First-principles data

1. La3Cd2As6 [C2/m]: r2SCAN Cd–As nearest-neighbor distance 2.64 angstrom, As–As nearest-neighbor distance 2.90 angstrom, La–As nearest-neighbor distance 3.09 angstrom
2. marcasite-type nickel diselenide: r2SCAN magnetic moment 0.00 μB per atom
3. Hf2Mn3Al [R-3m]: r2SCAN V_zz at the Hf nucleus 4.31 ×10²¹ V/m², Hf-site field-gradient asymmetry parameter 0.94, magnitude of e²qQ/h at the Hf site 351 MHz, maximum hafnium nuclear quadrupole resonance (NQR) frequency 68.1 MHz, V_zz at the Mn nucleus 3.24 ×10²¹ V/m², Mn-site field-gradient asymmetry parameter 0.48
4. Mg6CuZn [I4/mmm]: r2SCAN real relative permittivity (n² − k²) at 633 nm -32, imaginary part of the dielectric function at 633 nm 16
5. RhPd4Ag [Fddd]: r2SCAN worst-axis resistivity scaling figure of merit ρ_0 × λ 19.7 ×10⁻¹⁶ Ω m², degree of spin polarization of the current 25 %
6. Y5Fe [C2/m]: r2SCAN bulk modulus B_0 43 GPa
7. YHTe [P-6m2]: r2SCAN conduction-band effective mass 0.59 m_0
8. K5AuO2At2 [Pbam]: r2SCAN+rVV10 E_f -1.33 eV/atom
9. AgNiF3 [Cmcm]: r2SCAN+U shifted to the HSE06 gap photon energy hν at the 1 per micron onset of direct absorption 4.82 eV, theoretical excess of the optical onset over the energy gap 1.10 eV, photon energy hν at the 10 per micron onset of direct absorption 5.92 eV, absorption coefficient at 589 nm from direct transitions 0.00 per μm, ideal solar cell efficiency for a 0.5 μm thick absorber with direct absorption only 0.0 %
10. Cs2CdFe(CN)6 [Fm-3m]: r2SCAN stiffness matrix element C11 99.8 GPa, stiffness matrix element C12 31.5 GPa, stiffness matrix element C44 4.2 GPa
11. Ti2MnAg [P4/mmm]: r2SCAN absorption cross section per unit volume of a small sphere in water from 400 to 700 nm 11 μm²/μm³, absorption cross section per unit volume of a small sphere in water from 700 to 1350 nm 5.0 μm²/μm³
12. Pd2HfGa [Pmmn]: r2SCAN E_f -0.75 eV/atom
13. Ba2Mg3In5 [P-4m2]: r2SCAN real relative permittivity (n² − k²) at 633 nm -4.4, imaginary part of the dielectric function at 633 nm 21
14. Co8IrS8 [Fm-3m], 193Ir Mössbauer spectrum: r2SCAN iridium isomer shift referenced to metallic iridium -1.06 mm/s
15. SrMoO3(HAsO4)·H2O [C2/c]: r2SCAN m* of holes at 10° from the normal to (100) 2.6 m_0
16. Ba2Pd2Ga3 [C2/m]: r2SCAN imaginary part of the interband dielectric function at 0.5 eV 58, imaginary part of the interband dielectric function at 0.75 eV 40, imaginary part of the interband dielectric function at 1 eV 29, imaginary part of the interband dielectric function at 1.25 eV 21, imaginary part of the interband dielectric function at 1.5 eV 17, imaginary part of the interband dielectric function at 2 eV 14